rev-vdW-DF2 run on decomposition of WO2Cl2* to WO2Cl* + Cl* over silicon-terminated tetragonal WSi2(112) with preadsorbed tungsten (18.5 atoms/nm²), slab cell with a surface area of 1.24 nm² (remark: this method missed its lab check on clean surfaces' barriers; the surface itself rearranges; the layer is metastable) finished: energy of the transition state relative to the gas-phase reactant = -7.42 eV
r2SCAN run on gallium zinc oxide (amorphous, 1 Ga per 2 Zn), Zn atom (neighbours O at 1.88, 1.92, 1.99 and 2.04 Å; nearest metal Zn at 2.94 Å; 2.89 Å from the defect) at an O vacancy (charge +2; the missing O was bonded to 1 Ga and 3 Zn; nearest metals Zn at 2.5 Å, Zn at 2.7 Å, Zn at 2.8 Å, Zn at 2.9 Å and Ga at 3.0 Å) (remark: not checked against measurements; a learned potential made the glass; includes a lasting rearrangement of the glass; without the cell's charged background, about 0.2 eV higher per unit of positive charge; with the core hole its sign may differ) finished: initial-state Zn 1s binding-energy shift (relative to its element's mean in the defect-free film) = -0.95 eV, initial-state Zn 1s binding-energy shift (relative to the same atom without the defect) = -0.59 eV
HSE06 on r2SCAN geometries run on amorphous Ga2O3, O atom (bonded to 3 Ga; 2.10 Å from the defect) at interstitial H (charge -1; as a hydroxyl; nearest metals Ga at 2.4 Å, Ga at 2.5 Å, Ga at 2.8 Å, Ga at 3.0 Å and Ga at 3.0 Å) (remark: such values missed their lab check; a learned potential made the glass; metals trap two of the electrons; includes a lasting rearrangement of the glass) finished: quadrupole coupling C_Q of ¹⁷O = 5.39 MHz
r2SCAN run on V2AlC (P6_3/mmc), Mₙ₊₁AXₙ structure, (0001) plane sheared along [2-1-10], remaining stresses relaxed to zero finished: strain energy (at 1.4% shear strain) = 1.1 meV/atom, strain energy (at 3.5% shear strain) = 7.2 meV/atom, strain energy (at 7% shear strain) = 27.9 meV/atom, strain energy (at 10.5% shear strain) = 60.0 meV/atom, strain energy (at 12.2% shear strain) = 79.1 meV/atom, strain energy (at 14% shear strain) = 99.4 meV/atom
HSE06 run on o-HfO2 (Pca2_1), Ti–Al defect pair (TiHf–AlHf), charge 0, spin 1/2, about C1 symmetry, nucleus: Al with 6 O at 1.88 to 2.03 Å, part of the defect, 1.88 Å from the atom with the most spin (remark: a lower, rearranged state exists; the electron may be partly the host's own; the isotropic part lacks core polarization) finished: principal ²⁷Al hyperfine value (smallest in size) = -28.7 MHz, principal ²⁷Al hyperfine value (middle in size) = -32.2 MHz, principal ²⁷Al hyperfine value (largest in size) = -32.4 MHz
r2SCAN ΔSCF on r2SCAN+rVV10 geometries run on bare Co(0001), O atom (bonded to 3 Co of the surface) of reacted SOCl2 (split into S (on Co), O (on Co) and 2 × Cl (on Co)), coverage 1.19 per nm² (remark: not checked against measurements; other products may be lower) finished: core-level O 1s binding-energy shift (relative to O bonded to S in gaseous SOCl2, after adding the adsorbate-free surface's work function) = -4.92 eV, initial-state part of the O 1s shift (relative to O bonded to S in gaseous SOCl2, after adding the adsorbate-free surface's work function) = -0.92 eV, final-state (screening) part of the O 1s shift (relative to O bonded to S in gaseous SOCl2, after adding the adsorbate-free surface's work function) = -4.00 eV
r2SCAN+rVV10 + transition-state theory with a kT/h prefactor run on regular Si-O bond near the interface of SiO2 on Si0.75Ge0.25(001) strained to Si, 0.8 Å into the amorphous SiO2 from interface 1, total charge 0, reaction: Si-O + H2O → Si-OH + H-O (remark: one path at one site in one model; the bonds that change differ from those named; not checked against measurements) finished: log10 of the zero-point-corrected forward rate per second (at 125 °C) = -12.4, log10 of the zero-point-corrected forward rate per second (at 400 °C) = -1.8, log10 of the zero-point-corrected reverse rate per second (at 125 °C) = 7.1, log10 of the zero-point-corrected reverse rate per second (at 400 °C) = 9.7
HSE06 on r2SCAN geometries run on amorphous In-Ga-Zn oxide (In:Ga:Zn = 5:1:3), O atom (bonded to 1 In, 1 Ga and 2 Zn at 1.87 to 2.24 Å), defect-free, quenched sample 6 (remark: such values missed their lab check; a learned potential made the glass) finished: quadrupole coupling C_Q of ¹⁷O = -1.99 MHz
LAK on r2SCAN geometries run on amorphous In-Ga-Zn-O (In:Ga:Zn = 3:1:1), O atom (bonded to 2 In and 2 Ga; to 2 In and 1 Ga without the defect; 3.16 Å from the defect) at interstitial H (charge +1; as a hydroxyl; nearest metals Zn at 2.3 Å, In at 2.6 Å, In at 2.6 Å, In at 2.6 Å and In at 3.0 Å) (remark: such values missed their lab check; a learned potential made the glass; the structure isn't a minimum in HSE06; includes a lasting rearrangement of the glass) finished: quadrupole coupling C_Q of ¹⁷O = 4.00 MHz
LAK on r2SCAN geometries run on amorphous InGaZnO4 with a low mass density of 5.53 g cm⁻³, O atom (bonded to 1 In and 2 Ga; 3.74 Å from the defect) at interstitial H (charge +1; as a hydroxyl; nearest metals Ga at 2.3 Å, Zn at 2.4 Å, Zn at 2.5 Å, Zn at 2.5 Å and Ga at 2.9 Å) (remark: such values missed their lab check; a learned potential made the glass) finished: quadrupole coupling C_Q of ¹⁷O = 4.74 MHz
PBEsol run on Ni (Fm-3m), (221) slab, stepped surface with (111) terraces, unreconstructed (remark: not checked against measurements) finished: surface energy = 2.6 J/m2; vs observed: Ni (Fm-3m): mean surface energy 2.28 J/m² (solid-vapor surface)
HSE06 run on wurtzite GaN, Mn substitutional on Ga (MnGa), charge +1, spin 3/2, about Cs symmetry, nucleus: Ga with 4 N at 1.93 to 2.02 Å, 3.18 Å from the atom with the most spin (remark: the isotropic part lacks core polarization) finished: principal ⁶⁹Ga hyperfine value (smallest in size) = 18.7 MHz, principal ⁶⁹Ga hyperfine value (middle in size) = 18.9 MHz, principal ⁶⁹Ga hyperfine value (largest in size) = 21.8 MHz
RPBE run on Al diffusion along the coincidence interface of Rh(111) with Al-terminated α-Al2O3(0001), periodic interface cell with 3:1 surface cells, 30° between the lattices, Al2O3 strain -2.2% × -2.2% (remark: the same calculation in r2SCAN missed its lab check; an idealized interface; the cell's two interfaces act on each other across the thin layer) finished: migration barrier of the pair of substitutional Al and a vacancy on Rh sites (along [-101]) = 1.36 eV, migration barrier of the pair of substitutional Al and a vacancy on Rh sites (along [1-21]) = 1.36 eV, migration barrier of the Al interstitial or interstitialcy (along [-101]) = 1.49 eV, migration barrier of the Al interstitial or interstitialcy (along [1-21]) = 1.49 eV
r2SCAN run on θ-Al2O3, N substitutional on O (NO), on O bonded to 3 Al at 1.79 Å on average, magnetization 1 μB per cell at charge 0 and 0 μB per cell at charge -1, not the lowest-energy form at charge -1 (remark: this method missed its lab check) finished: transition level above valence band (0/-1) = 2.49 eV, transition level below conduction band (0/-1) = 3.08 eV
HSE06 on r2SCAN geometries run on amorphous In-Ga-Zn oxide (In:Ga:Zn = 1:1:4), Zn atom (bonded to 5 O at 1.91 to 2.19 Å), defect-free, quenched sample 6 (remark: such values missed their lab check; a learned potential made the glass; the sign means little, as η is near 1) finished: quadrupole coupling C_Q of ⁶⁷Zn = 22.5 MHz
r2SCAN+rVV10 run on bare Pt(111), surface Pt atom (bonded to H and 9 Pt; level with the adsorbate-free surface's top heavy atom; one of 3 alike) beside the adsorbed product of the step GeH4 → GeH3* + H*, coverage 0.94 per nm² (remark: the program warned about the relaxation's electronic state; the product may have lower forms) finished: bond length Pt-H = 1.85 Å, shortest bond length Pt-Pt = 2.74 Å, longest bond length Pt-Pt = 2.85 Å
rev-vdW-DF2 run on reaction Ru(acac)2(CO)2* → Ru(acac)(CO)2* + acac* on Al-terminated RuAl(100) precovered with 11.2 H per nm², 1.61 nm² cell, acac: acetylacetonate (remark: this method missed its lab check on clean surfaces' barriers; the saddle is mainly another motion than the bond's breaking) finished: activation barrier from the adsorbed reactant = 0.62 eV
binary-encounter-Bethe (BEB) theory on G0W0 levels//ωB97X-D3(BJ) run on gaseous SnH2(NMe2)2, name: bis(dimethylamido)dihydridotin (remark: not checked against measurements) finished: total electron-impact ionization cross section at 70 eV = 22.4 Å², total electron-impact ionization cross section at 100 eV = 21.5 Å², total electron-impact ionization cross section at 200 eV = 16.7 Å², total electron-impact ionization cross section at 500 eV = 9.66 Å², total electron-impact ionization cross section at 1000 eV = 5.81 Å²
PBE0-D3(BJ)/SMD//B3LYP-D4 run on NH4⁺-assisted hydrolysis of the Si-O bond in Si(OSiH3)3-OH, a cluster model of SiO2, in aqueous solution, microsolvated by 3 extra waters, 1 mol/L etchant, associative route (remark: this method missed its lab check; in ωB97M-V/SMD it lies below a neighboring minimum, so is no barrier from that side) finished: Gibbs energy of the second transition state relative to the separated reactants (Si-O breaks and H transfer, 25 °C) = 80.0 kJ/mol
G0W0@ωB97X-D3(BJ)//ωB97X-D3(BJ) run on gaseous Fe(CO)3(N2), name: tricarbonyl(dinitrogen)iron (remark: not checked against measurements) finished: binding energy of occupied level 1 (counted from the highest, with levels of like energy grouped) = 7.5 eV, binding energy of occupied level 2 (counted from the highest, with levels of like energy grouped) = 7.7 eV, binding energy of occupied level 3 (counted from the highest, with levels of like energy grouped) = 8.0 eV, binding energy of occupied level 4 (counted from the highest, with levels of like energy grouped) = 8.6 eV, binding energy of occupied level 5 (counted from the highest, with levels of like energy grouped) = 8.9 eV, binding energy of occupied level 6 (counted from the highest, with levels of like energy grouped) = 14.3 eV
harmonic transition-state theory on RPBE//rev-vdW-DF2 run on the reaction AlCl2* + NiCl2* → AlCl3* + NiCl* on Al-terminated Ni2Al3(10-11) (remark: the path may rise further; only an estimate, as no saddle converged) finished: log10 of the forward rate constant in s⁻¹ (200 °C, per site at unit coverages) = 2.3, log10 of the forward rate constant in s⁻¹ (300 °C, per site at unit coverages) = 4.0, log10 of the forward rate constant in s⁻¹ (400 °C, per site at unit coverages) = 5.2, log10 of the backward rate constant in s⁻¹ (300 °C, per site at unit coverages) = 2.2
r2SCAN ΔSCF run on bixbyite In2O3, Mo–Ga defect pair (MoIn–GaIn), charge +3, on the In site with 6 O at 2.13 to 2.23 Å, atom: Ga with 5 O at 1.94 to 2.06 Å, part of the defect (remark: such values missed their lab check, which had only other elements) finished: core-level Ga 2p binding-energy shift (relative to Ga on In's site at charge 0) = 1.09 eV, initial-state part of the Ga 2p shift (relative to Ga on In's site at charge 0) = 1.12 eV, final-state (screening) part of the Ga 2p shift (relative to Ga on In's site at charge 0) = -0.03 eV
optB86b-vdW on r2SCAN geometries run on MoSi2 (I4/mmm), solute In atoms, rich limits from the elemental reference phases or the onset of spontaneous vacancy formation, neglecting secondary compound phases (remark: the same calculation in r2SCAN missed its lab check; may not be converged with the cell's size; this route is in doubt) finished: equilibrium activation energy of diffusion by Si vacancies, from its most stable site (Mo-rich) = 2.13 eV, equilibrium activation energy of diffusion by Si vacancies, from its most stable site (Si-rich) = 2.82 eV
LAK on r2SCAN geometries run on amorphous In-Ga-Zn-O (In:Ga:Zn = 4:1:1), In atom (with a share of the trapped electrons; neighbours O at 2.12 and 2.16 Å; H at 1.82 Å; nearest metal In at 2.86 Å; 1.44 Å from the defect) at an O vacancy holding one H (charge -1; as H on metal; the missing O was bonded to 3 In; nearest metals In at 1.4 Å, In at 2.2 Å, In at 2.6 Å, In at 3.6 Å and Ga at 3.8 Å) (remark: such values missed their lab check, which had only other elements; a learned potential made the glass; metals trap two of the electrons, and in HSE06 such forms are almost never as stable as charge +1; includes a lasting rearrangement of the glass) finished: quadrupole coupling C_Q of ¹¹⁵In = -318 MHz, field-gradient asymmetry η = 0.66
HSE06 on r2SCAN geometries run on initially bare Ge(100), with buckled dimers (p(2×2)), then modified (added Br: 6.3 per nm²), recoil ejection of Br from the surface, kick along the outward normal to the Br atom, which has 1 Br-Ge bond to the surface and is outermost, 1.28 nm² cell at 0 K (remark: the same calculation in r2SCAN missed its lab check on differences between elements' cohesive energies) finished: frozen-atom removal energy (to take neutral Br far away with every atom frozen) = 3.06 eV
HSE06 (relaxed in HSE06) + transition-state theory with r2SCAN prefactors run on amorphous indium gallium zinc oxide (In:Ga:Zn = 10:1:1 in atomic ratio) with interstitial hydrogen, simulation cell of 177 atoms, sample ID 6 (remark: a learned potential made the glass; the activation energy is too high, to judge by measurements) finished: log10 of the diffusivity's Arrhenius prefactor in cm²/s (charge +1, 100 to 400 °C) = -1.4
r2SCAN+rVV10 run on uncovered (110) face of tantalum, Si atom (in ClH2Si; bonded to 2 H and Cl, and to 3 Ta of the surface) of the adsorbed product of the step SiH2Cl2 → SiH2Cl* + Cl*, θ = 0.81 nm⁻² (remark: the product may have lower forms) finished: shortest bond length Si-H = 1.65 Å, longest bond length Si-H = 1.68 Å, bond length Si-Cl = 2.05 Å, shortest bond length Si-Ta (to the surface) = 2.56 Å, longest bond length Si-Ta (to the surface) = 2.67 Å, height above the adsorbate-free surface's top heavy atom = 1.9 Å
r2SCAN + harmonic transition-state theory run on O vacancy near the interface of SiO2 on the ±c polar faces of 4H-SiC, 3.1 Å into the amorphous SiO2 from interface 1, the Si face, (0001), of 4H-SiC against SiO2, total charge 0, reaction: Si-Si + a free H atom → Si• + H-Si, or a bridge of H (remark: one path at one site in one model; only H's modes are counted, with one too many at the saddle; no tunnelling; not checked against measurements) finished: kinetic isotope effect on the reverse rate, hydrogen over deuterium (at 125 °C) = 1.8, kinetic isotope effect on the reverse rate, hydrogen over deuterium (at 400 °C) = 1.3
binary-encounter-Bethe (BEB) theory on G0W0 levels//ωB97X-D3(BJ) run on gaseous Hf(SiH3)Cl3, name: trichloro(silyl)hafnium (remark: not checked against measurements) finished: peak total electron-impact ionization cross section = 18.9 Å², electron energy at the peak of the ionization cross section = 65 eV
rev-vdW-DF2//r2SCAN+rVV10 run on fluorinated anatase TiO2(101), with 10.3 F per nm², ligand transfer F* + AlCl(CH3)2 → CH3* + AlFCl(CH3), which hands CH3 to a top Ti atom (originally bonded to 4 O and 2 F), 1.16 nm² slab cell (remark: not checked against measurements; its electronic state is in doubt; the path was followed in a higher electronic state) finished: adsorption energy before reaction (negative if bound) = -0.69 eV
HSE06 run on oxygen-vacancy–sulfur complex near the interface of an amorphous Al2O3 film on amorphous SiO2, 0.6 Å deep in a-Al2O3, measured from interface 1 (remark: one site in one model) finished: net spin moment (charge state 0) = 0.00 μB, length of the S atom's shortest bond, to Si (charge state 0) = 2.050 Å, intrinsic atomic orbital (IAO) charge of the S atom (charge state 0) = -0.44 e
r2SCAN run on w-AlN, Zr–Hf defect pair (ZrAl–HfAl), minimum-energy configuration at every charge state (remark: its two charges lie on unlike sites or axes; not checked against measurements) finished: transition level above valence band (+1/0) = 3.59 eV, pressure coefficient of the transition level's height above the valence band (+1/0) = -1 meV/GPa, pressure coefficient of the transition level's depth below the conduction band (+1/0) = 43 meV/GPa